| Crystal | Space group | Case | Functional | Result |
|---|---|---|---|---|
| VBSe3 | R-3 | - | r2SCAN+rVV10 | monolayer thickness between outermost atomic centers 3.05 angstrom; strain ε of the layer when freed from the bulk -0.7 %; interlayer d-spacing of the bulk 5.97 angstrom; shortest interlayer contact distance d_min 3.56 angstrom |
| SbSiTe3 | R-3 | I on Te's site | r2SCAN+rVV10 with HSE06 band edges | no. of unpaired electrons for defect charge +1 0.00; no. of unpaired electrons for defect charge 0 1; no. of unpaired electrons for defect charge -1 0.00 |
| Ca3Al2P4 | C2/c | magnesium on the aluminum site (MgAl) | r2SCAN with HSE06 band edges | E(1−/0) - E_VBM 0.02 eV; E_CBM - E(1−/0) 1.91 eV |
| ScAu2 | I4/mmm | (101) surface plane, outermost layer Sc, subsurface Au and, on the other side, outermost layer Au, subsurface Au | r²SCAN | averaged surface energy E_surf 1.68 J/m²; isotropic part of the mean tensile surface stress 1.2 N/m |